First-principles data

r2SCAN+rVV10+SOC predicts that palladium incorporated on the platinum sublattice (Pd_{Pt}) in intermetallic BaPt₂Al₂ (I4/mmm) (Pd doping level: 25%) has an average DOS within approximately ±0.4 eV of the Fermi level of 0.457 states/eV per atom.
hybrid DFT (HSE06) predicts that a neutral tantalum monovacancy (V_{Ta}) (14-fold site) in zirconium tantalum silicide Zr₂Ta₃Si₄ (P2₁/c) (pure-element reservoirs, 36-atom supercell) (remark: doubtful: it includes the strain energy of another functional's geometry) has a ΔEf of 3.58 eV.